{"compound": "AcCdSnH", "space_group": "P3m1", "method": "r2SCAN+rVV10", "calculated VBM–CBM gap [eV]": 0.4}